{"formula": "monoclinic LaAg3Ga", "sg": "Cm, monoclinic", "xc": "DFT (r2SCAN)", "ε1 at 633 nm": -9.3, "absorptive part ε2 of the complex permittivity for 633 nm light": 16}
{"formula": "monoclinic Sr2InRuO6", "sg": "C2/m, monoclinic", "xc": "DFT (r2SCAN)", "V/N [Å³ per atom]": 13.0}